Calculated properties

According to HSE06 ΔSCF on r²SCAN+rVV10 geometries, a Ga atom (in C4H10Ga; bonded to 2 C, and to 2 O of the surface) of reacted GaEt3 (split into C4H10Ga (on O) and C2H5 (on Ga)) on pristine am-InGaZnO4 surface (at a coverage of 0.86/nm²) (remark: its lab check passed, but had no case like this; one small patch, and a learned potential made the glass; its calibration, in a metal, may not carry over; other products may be lower) has a BE(Ga 2p3/2) relative to E_vac of the surface prior to adsorption (single-line experimental calibration) of 1122.19 eV.